Task: estimate the DFT-LDA result for CuIn in Pm-3m, No. 221 (remark: doubtful).
Answer: average band velocity magnitude at E_F 11.46 10⁵ m/s

Task: estimate the PW91 result for L12 Ni3Mn in Pm-3m, No. 221 (remark: doubtful).
Answer: average band velocity magnitude at E_F 2.446 10⁵ m/s